Computed values

r2SCAN meta-GGA predicts that the point defect N<sub>O</sub> (site 3 of 5) in ZnMoO<sub>4</sub> (zinc molybdate) (space group C2/m, no. 12) (substituted fraction x = 1/16) has a substitution energy of 4.58 eV.
r2SCAN meta-GGA predicts that the point defect Cr<sub>Co</sub> in CoCu<sub>2</sub>SiO<sub>5</sub> (space group C2/m, no. 12) (substituted fraction x = 1/4) has a substitution energy of -2.23 eV.